First-principles data

Task: estimate the r2SCAN+rVV10 with HSE06 band edges result for O-site Se in molybdite (molybdenum trioxide) (Wyckoff 4c, CN = 1 (Mo), d_avg = 1.67 Å) (remark: not converged with the cell's size; an unsure finite-size correction; a lower state may be missing; such peaks were too low in GaN).
Answer: PL band maximum ħω_max for radiative capture of a CBM electron in charge state +6 1.32 eV

Q: What does r2SCAN+rVV10 with HSE06 band edges give for Rh on In's site in In3AlAs4 (P-43m) (an ordered alloy) (remark: such peaks were too low in GaN)?
A: The PL band maximum ħω_max for radiative capture of a CBM electron in charge state +1 is 0.44 eV.